Computed values

| crystal | symmetry | method | remark | hole mass (harmonic mean over directions) [m_e] |
|---|---|---|---|---|
| barium calcium hafnium oxide (BaCaHf2O6) | P4/mmm | v2-sregTM | doubtful | 1.263 |